Computed values

According to DFT-PBEsol, Co3 Mg1 O4 (space group P3m1) has a magnetic moment per atom of 1.07 μB per atom.